Ga dangling bond back-bonded to three As atoms near the HfO₂/GaAs(110) interface, 1.0 Å into the GaAs from interface 1, the upper (110) face of GaAs against HfO2, total charge +1, reaction: Ga-H → bare Ga + H in a nearby bond by r²SCAN (remark: one path at one site in one model; the bonds that change differ from those named; not checked against measurements) -> saddle-point energy vs. neutral passivated site plus a hole at E_V of GaAs 1.45 eV, final-state energy vs. neutral passivated site plus a hole at E_V of GaAs 1.20 eV